Computed values

Calculations on a Zn atom (bonded to 5 O; 2.46 Å from the defect) at interstitial H (charge -1; as a hydroxyl; nearest metals Zn at 2.3 Å, Zn at 2.4 Å, Zn at 2.5 Å, Zn at 2.5 Å and Zn at 2.5 Å) in amorphous InZnO_x (In/Zn = 1/3) with HSE06 on r2SCAN geometries (remark: such values missed their lab check; a learned potential made the glass; it may ionize in a larger cell; metals trap two of the electrons, and in HSE06 such forms are almost never as stable as charge +1) yield a ⁶⁷Zn NQCC (C_Q) of 13.1 MHz. With HSE06 on r2SCAN geometries, we obtain for a Zn atom (bonded to 4 O; 3.34 Å from the defect) at an O vacancy holding one H (charge +1; as H on metal; the missing O was bonded to 1 Ga and 3 Zn; nearest metals Zn at 1.7 Å, Zn at 2.1 Å, Zn at 2.2 Å, Ga at 3.0 Å and Zn at 3.4 Å) in amorphous Ga-Zn oxide (Ga:Zn = 1:5) (remark: such values missed their lab check; a learned potential made the glass; the sign means little, as η is near 1) a ⁶⁷Zn NQCC (C_Q) of 21.1 MHz. Calculations on a Zn atom (bonded to 3 O at 1.82 to 1.97 Å) in amorphous multicomponent oxide with In, Ga and Zn cations in a mole ratio of 1:3:2 (pristine structure from quench run 8) with HSE06 on r2SCAN geometries (remark: such values missed their lab check; a learned potential made the glass) yield a ⁶⁷Zn NQCC (C_Q) of 47.1 MHz. With r²SCAN, we obtain for a Zn atom (bonded to 4 O at 1.90 to 2.01 Å) in amorphous multicomponent oxide with In, Ga and Zn cations in a mole ratio of 2:1:3 (pristine structure from quench run 4) (remark: such values missed their lab check; a learned potential made the glass) a ⁶⁷Zn NQCC (C_Q) of 20.0 MHz and an electric field gradient asymmetry parameter of 0.71. Calculations on a Zn atom (with a share of the trapped electrons; neighbours O at 1.98, 2.08 and 2.16 Å; nearest metal Zn at 2.58 Å; 1.58 Å from the defect) at an O vacancy with one H 2.2 Å away (charge -1; as H on metal; the missing O was bonded to 4 Zn; the metals nearest to the vacant site are Zn at 1.6 Å, Zn at 1.6 Å, Zn at 1.9 Å, Zn at 2.3 Å and Zn at 3.4 Å) in amorphous InZnO_x (In/Zn = 1/5) with r²SCAN (remark: such values missed their lab check; a learned potential made the glass; it may ionize in a larger cell; metals trap two of the electrons, and in HSE06 such forms are almost never as stable as charge +1) yield a ⁶⁷Zn NQCC (C_Q) of -17.7 MHz and an electric field gradient asymmetry parameter of 0.45. With LAK on r2SCAN geometries, we obtain for a Zn atom (neighbours O at 1.98, 1.99, 2.17 and 2.20 Å; H at 1.67 Å; nearest metal Zn at 2.92 Å; 1.67 Å from the defect) at interstitial H (charge -1; as H on metal; nearest metals Zn at 1.7 Å, Zn at 2.0 Å, In at 2.0 Å, In at 2.8 Å and Zn at 3.3 Å) in amorphous InZnO_x (In/Zn = 1/2) (remark: such values missed their lab check; a learned potential made the glass; it may ionize in a larger cell; usually not the lowest form at this charge) a ⁶⁷Zn NQCC (C_Q) of -20.4 MHz and an electric field gradient asymmetry parameter of 0.73. Calculations on a Zn atom (bonded to 4 O; 2.42 Å from the defect) (the higher in coupling of 2 such) at interstitial H (charge +1; as a hydroxyl; nearest metals Ga at 2.2 Å, Zn at 2.4 Å, Zn at 2.4 Å, Zn at 2.5 Å and In at 2.7 Å) in a-InGaZnO4 (cooling rate 3 K/ps) with r²SCAN (remark: such values missed their lab check; a learned potential made the glass; the sign means little, as η is near 1) yield a ⁶⁷Zn NQCC (C_Q) of -9.2 MHz and an electric field gradient asymmetry parameter of 0.96. Calculations on a Zn atom (bonded to 4 O; 3.78 Å from the defect) at an O vacancy (charge +2; the missing O was bonded to 2 Ga and 1 Zn; nearest metals Zn at 2.8 Å, Ga at 2.9 Å, Ga at 3.0 Å, Zn at 3.0 Å and Ga at 3.3 Å) in amorphous GaZnO_x (Ga/Zn = 1/2) with r²SCAN (remark: such values missed their lab check; a learned potential made the glass; includes a lasting rearrangement of the glass) yield a ⁶⁷Zn NQCC (C_Q) of 26.7 MHz and an electric field gradient asymmetry parameter of 0.49. Calculations on a Zn atom (bonded to 4 O at 1.92 to 2.09 Å) in amorphous InZnO_x (In/Zn = 1/1) (pristine structure from quench run 7) with r²SCAN (remark: such values missed their lab check; a learned potential made the glass; the sign means little, as η is near 1) yield a ⁶⁷Zn NQCC (C_Q) of -22.4 MHz and an electric field gradient asymmetry parameter of 0.95. With LAK on r2SCAN geometries, we obtain for a Zn atom (bonded to 3 O and 1 H; to 4 O without the defect; 1.87 Å from the defect) at an O vacancy holding one H (charge +1; as H on metal; the missing O was bonded to 1 Ga and 2 Zn; nearest metals Ga at 1.9 Å, Zn at 1.9 Å, Zn at 2.5 Å, Ga at 3.3 Å and Zn at 3.4 Å) in amorphous multicomponent oxide with In, Ga and Zn cations in a mole ratio of 1:1:2 (remark: such values missed their lab check; a learned potential made the glass; the sign means little, as η is near 1) a ⁶⁷Zn NQCC (C_Q) of 27.6 MHz. Calculations on a Zn atom (bonded to 5 O; to 4 O without the defect; 2.40 Å from the defect) at interstitial H (charge -1; as a hydroxyl; nearest metals Zn at 2.4 Å, In at 2.5 Å, Zn at 2.8 Å, Zn at 2.8 Å and Zn at 2.9 Å) in amorphous InZnO_x (In/Zn = 2/1) with LAK on r2SCAN geometries (remark: such values missed their lab check; a learned potential made the glass; it may ionize in a larger cell; metals trap two of the electrons, and in HSE06 such forms are almost never as stable as charge +1; includes a lasting rearrangement of the glass) yield a ⁶⁷Zn NQCC (C_Q) of 28.1 MHz. With r²SCAN, we obtain for a Zn atom (bonded to 4 O; 3.78 Å from the defect) at interstitial H (charge -1; as H on metal; nearest metals Ga at 1.6 Å, Ga at 3.3 Å, Ga at 3.4 Å, Ga at 3.5 Å and Ga at 3.5 Å) in amorphous GaZnO_x (Ga/Zn = 2/1) (remark: such values missed their lab check; a learned potential made the glass; usually not the lowest form at this charge) a ⁶⁷Zn NQCC (C_Q) of 31.1 MHz and an electric field gradient asymmetry parameter of 0.43. With r²SCAN, we obtain for a Zn atom (bonded to 4 O; 2.31 Å from the defect) at an O vacancy holding one H (charge -1; as H on metal; the missing O was bonded to 2 In and 1 Ga; nearest metals Ga at 1.6 Å, In at 1.6 Å, In at 2.8 Å, Ga at 3.2 Å and Zn at 3.5 Å) in amorphous multicomponent oxide with In, Ga and Zn cations in a mole ratio of 2:1:2 (remark: such values missed their lab check; a learned potential made the glass; it may ionize in a larger cell; metals trap two of the electrons, and in HSE06 such forms are almost never as stable as charge +1) a ⁶⁷Zn NQCC (C_Q) of -12.6 MHz and an electric field gradient asymmetry parameter of 0.62. With r²SCAN, we obtain for a Zn atom (neighbours O at 1.89, 1.94, 1.96 and 2.06 Å; nearest metal In at 2.97 Å; 2.29 Å from the defect) at interstitial H (charge +1; as a hydroxyl; nearest metals Zn at 2.3 Å, Zn at 2.5 Å, In at 2.6 Å, In at 2.8 Å and In at 2.8 Å) in amorphous multicomponent oxide with In, Ga and Zn cations in a mole ratio of 3:1:1 (remark: such values missed their lab check; a learned potential made the glass; includes a lasting rearrangement of the glass) a ⁶⁷Zn NQCC (C_Q) of 32.1 MHz and an electric field gradient asymmetry parameter of 0.60. With HSE06 on r2SCAN geometries, we obtain for a Zn atom (bonded to 4 O; 3.42 Å from the defect) at an O vacancy with one H 4.0 Å away (charge -1; as H on metal; the missing O was bonded to 2 Ga and 2 Zn; the metals nearest to the vacant site are Ga at 1.3 Å, Zn at 1.8 Å, Zn at 2.0 Å, Zn at 3.1 Å and Ga at 3.6 Å) in amorphous In-Ga-Zn oxide (In:Ga:Zn = 1:3:6) (remark: such values missed their lab check; a learned potential made the glass; metals trap two of the electrons, and in HSE06 such forms are almost never as stable as charge +1; includes a lasting rearrangement of the glass) a ⁶⁷Zn NQCC (C_Q) of 26.3 MHz. With HSE06 on r2SCAN geometries, we obtain for a Zn atom (bonded to 4 O; 2.69 Å from the defect) at interstitial H (charge +1; as a hydroxyl; nearest metals Zn at 2.3 Å, Ga at 2.3 Å, Zn at 2.4 Å, Ga at 2.6 Å and Ga at 2.6 Å) in amorphous GaZnO_x (Ga/Zn = 1/1) (remark: such values missed their lab check; a learned potential made the glass; the sign means little, as η is near 1) a ⁶⁷Zn NQCC (C_Q) of 29.5 MHz. With HSE06 on r2SCAN geometries, we obtain for a Zn atom (bonded to 4 O; to 5 O without the defect; 2.15 Å from the defect) at an O vacancy holding one H (charge +1; as H on metal; the missing O was bonded to 2 Ga and 1 Zn; nearest metals Ga at 1.7 Å, Zn at 2.2 Å, Ga at 2.2 Å, Zn at 2.8 Å and Ga at 3.2 Å) in amorphous multicomponent oxide with In, Ga and Zn cations in a mole ratio of 2:3:1 (remark: such values missed their lab check; a learned potential made the glass; includes a lasting rearrangement of the glass) a ⁶⁷Zn NQCC (C_Q) of 9.3 MHz. Calculations on a Zn atom (bonded to 4 O and 1 H; to 4 O without the defect; 1.94 Å from the defect) at interstitial H (charge -1; as H on metal; nearest metals Zn at 1.7 Å, Zn at 1.9 Å, In at 2.3 Å, Ga at 2.4 Å and Zn at 3.1 Å) in amorphous In-Ga-Zn oxide (In:Ga:Zn = 5:1:3) with LAK on r2SCAN geometries (remark: such values missed their lab check; a learned potential made the glass; usually not the lowest form at this charge) yield a ⁶⁷Zn NQCC (C_Q) of 21.5 MHz.